Computed values

## BaSr2NiSi2O8 (space group P-3m1)
PBEsol results
G_VRH: 62.24 GPa
Young's modulus (Voigt–Reuss–Hill average): 157.9 GPa
elastic modulus C11: 190.6 GPa
elastic modulus C12: 74.17 GPa
elastic modulus C13: 58.51 GPa
elastic modulus C33: 266.2 GPa

## Ga4HgAs4S (space group R3m)
MACE-MPA-0 (machine-learned potential) results
G_VRH: 26.89 GPa
Young's modulus (Voigt–Reuss–Hill average): 70.07 GPa
elastic modulus C11: 100.3 GPa
elastic modulus C12: 39.03 GPa
elastic modulus C13: 35.01 GPa
elastic modulus C33: 114.8 GPa